{"formula": "Y4AuS3", "sg": "Cmmm", "case": "197Au Mössbauer effect", "xc": "r²SCAN", "quadrupolar splitting for Au [mm/s]": 2.62, "electric field gradient Vzz at Au [×10²¹ V/m²]": 23.6, "gold electric field gradient (EFG) asymmetry parameter": 0.54}
{"formula": "P6_3/mmc WSe2(0001) deposited on P-3m1 SnSe2(0001)", "xc": "r²SCAN+rVV10", "potential step due to the interface dipole [eV]": -0.27}
{"formula": "R3m BaTiO3(11-20) on I41/amd NbBO4(100)", "xc": "r²SCAN+rVV10", "interfacial dipole shift [eV]": -1.91}
{"formula": "BaAg2SiSeS3", "sg": "P1", "xc": "r²SCAN", "rms displacement u_rms of S along [100] at T = 298 K [Å]": 0.110, "rms displacement u_rms of S along [010] at T = 298 K [Å]": 0.115, "u_rms,∥c(S, 298 K) [Å]": 0.112}
{"formula": "CsNpCl6", "sg": "P-1", "xc": "r²SCAN+rVV10", "net magnetic moment μ [μ_B/atom]": 0.25}
{"formula": "TaBe2", "sg": "Fd-3m", "xc": "r²SCAN", "lowest volume plasmon energy Ep [eV]": 18.77}
{"formula": "kieserite-type MgSeO4·H2O", "case": "at a temperature of 300 K", "xc": "r²SCAN", "90% quantile of the κL-weighted phonon frequency distribution for a 100 nm grain size [cm⁻¹]": 207}
{"formula": "La2AuZn5", "sg": "Cmcm", "xc": "r²SCAN", "electric field gradient Vzz at Au [×10²¹ V/m²]": 36.4, "gold electric field gradient (EFG) asymmetry parameter": 0.42, "Au quadrupolar coupling magnitude [MHz]": 481, "highest nuclear quadrupole resonance frequency of gold [MHz]": 247}
{"formula": "SrSc(BO3)2", "sg": "R-3", "xc": "r²SCAN", "spin stiffness D [meV Å²]": 421, "exchange stiffness [pJ/m]": 1.4}
{"formula": "Hg2VO3(PO4)", "sg": "Cm", "xc": "r²SCAN", "electric field gradient Vzz at Hg [×10²¹ V/m²]": 19.5, "mercury electric field gradient (EFG) asymmetry parameter": 0.51, "Hg quadrupolar coupling magnitude [MHz]": 182, "highest nuclear quadrupole resonance frequency of mercury [MHz]": 94.9}
{"formula": "Sr5Ge2Bi", "sg": "I4/mcm", "xc": "r²SCAN", "ΔEf [eV per atom]": -0.83}
{"formula": "rock-salt lanthanum nitride", "xc": "HSE06 + spin-orbit coupling", "300 K thermoelectric power (TEP) without doping [μV K⁻¹]": -466, "600 K thermoelectric power (TEP) without doping [μV K⁻¹]": -241, "900 K thermoelectric power (TEP) without doping [μV K⁻¹]": -166}